Computed values

Calculations on HgBa in Pm-3m with DFT-PBEsol yield a unit-cell parameter a of 4.084 Å. As measured, HgBa (Pm-3m) has a = 4.133 Å (CsCl type).
With DFT-PBEsol, we obtain for MnS (manganese sulfide) in R-3m a unit-cell parameter a of 3.573 Å and a cell parameter along the c axis of 8.652 Å.
Calculations on Pb4Mg2S5Se in P3m1 with DFT (r2SCAN) yield a unit-cell parameter a of 4.041 Å and a cell parameter along the c axis of 20.35 Å.
With DFT-PBE, we obtain for the point defect Na_Hf in Zr2HfN3 in P-3m1 (x_Na = 12.5%) a unit-cell parameter a of 3.235 Å, a cell parameter along the c axis of 15.88 Å, a mean distance between the dopant and its 6 nearest neighbours of 2.353 Å and a relative change in volume per atom of 0.086 %.
With DFT-PBEsol, we obtain for O substituting for N (site 2 of 2) in δ-MoN in P63mc (4.17% O) a unit-cell parameter a of 5.679 Å, a cell parameter along the c axis of 5.634 Å, a mean distance between the dopant and its 6 nearest neighbours of 2.220 Å and a relative change in volume per atom of 0.152 %.
With DFT (r2SCAN), we obtain for SnGe3 in Fmm2 a unit-cell parameter a of 4.169 Å, a unit cell dimension b of 9.998 Å and a cell parameter along the c axis of 10.46 Å.
With DFT (r2SCAN), we obtain for the point defect Fe_Ir in Ir3ThB2 in P6/mmm (sublattice concentration 1/18) a unit-cell parameter a of 5.453 Å, a cell parameter along the c axis of 3.219 Å, a mean distance between the dopant and its 4 nearest neighbours of 2.183 Å and a relative change in volume per atom of -0.885 %.
Calculations on a sheet of Ga4TeSeS2 with DFT (r2SCAN) yield a unit-cell parameter a of 3.763 Å, an average nearest-neighbor distance ⟨dNN⟩ of 2.430 Å, a z_max − z_min of the atomic positions of 4.853 Å, an average distance between Se and its 3 nearest neighbours of 2.440 Å and an average distance between Te and its 3 nearest neighbours of 2.607 Å.